- Y$_{2}$MnSi$_{2}$ [C2/m], neutral $\mathrm{Si_{Mn}}$, 30-atom supercell: HSE density of states within about 0.4 eV of the Fermi level 0.328 states/eV per atom, spin polarisation near the Fermi level 3.56 %, net spin moment of the cell 4.29 μB, largest spin moment on one atom 3.756 μB